Computed values

At the r2SCAN+rVV10 level, MnV2S6 (space group C2/m) shows an elastic modulus c$_{44}$ of 35.9 GPa, an elastic modulus c$_{55}$ of 35.1 GPa, an elastic modulus c$_{66}$ of 27.7 GPa, an elastic modulus c$_{15}$ of 17.6 GPa, an elastic modulus c$_{25}$ of 8.9 GPa and an elastic modulus c$_{35}$ of 30.1 GPa.